Simulation summary

| Compound | Space group | Method | Remark | Energy of mixing from SrInN and SrAuN in the P4/nmm structure [meV/atom] |
|---|---|---|---|---|
| AuIn3N4Sr4 | #107 | vdW-DF-C09 | doubtful: it includes the strain energy of another functional's geometry | -30.88 |